{"formula": "Ti₃Co₂Au₃", "sg": "P6̄2m", "case": "strained +1.12% in shear between [112̄0] and [0001]", "xc": "LDA", "calculated band gap [eV]": 0.00}
{"formula": "PbCdSSe", "sg": "P2/m", "xc": "OFR2", "calculated band gap [eV]": 0.00}
{"formula": "Li₂MoF₆", "sg": "P312", "case": "biaxially strained by -0.5% in the (0001) plane", "xc": "r²SCAN", "strain normal to the (0001) plane [%]": 0.373}
{"formula": "PtPd₃Fe₄", "sg": "I4/mmm", "case": "spin-paired calculation", "xc": "WC", "calculated band gap [eV]": 0.00}
{"formula": "Hg2SeTe", "sg": "Cm", "xc": "PBEsol", "volume [Å³ per atom]": 31.7}
{"formula": "HfInS2", "sg": "R-3m", "xc": "optB88-vdW", "calculated band gap [eV]": 0.00}
{"formula": "In6AlP7", "sg": "R3m", "xc": "PBEsol", "electron effective mass [electron masses]": 0.07}
{"formula": "Au3Zn", "sg": "Immm", "xc": "MACE-MPA-0 (machine-learned potential)", "bulk modulus [GPa]": 122}